Simulation summary

MgHg7SSe7 (P3m1)
functional: PET-OMAD-S (machine-learned potential)
second-order elastic constant C44: 10.74 GPa
νH: 0.384
speed of sound (longitudinal, polycrystalline): 2.987 km s⁻¹
polycrystalline transverse sound velocity: 1.298 km s⁻¹
elastic-constant Debye temperature TD: 143.7 K

ScGa4N5 (I-4m2)
functional: PET-OMat-S+D3(BJ) (machine-learned potential)
second-order elastic constant C44: 81.91 GPa
νH: 0.299
speed of sound (longitudinal, polycrystalline): 7.037 km s⁻¹
polycrystalline transverse sound velocity: 3.769 km s⁻¹
elastic-constant Debye temperature TD: 546.4 K

Mg3Ir2ZnSi2 (P3m1)
functional: PET-OMat-S (machine-learned potential)
second-order elastic constant C44: 67.95 GPa
νH: 0.246
speed of sound (longitudinal, polycrystalline): 5.317 km s⁻¹
polycrystalline transverse sound velocity: 3.086 km s⁻¹
elastic-constant Debye temperature TD: 401.6 K

PdGa2 (Fm-3m)
functional: DFT-r2SCAN
second-order elastic constant C44: 20.50 GPa
νH: 0.430
speed of sound (longitudinal, polycrystalline): 4.113 km s⁻¹
polycrystalline transverse sound velocity: 1.444 km s⁻¹
elastic-constant Debye temperature TD: 189.0 K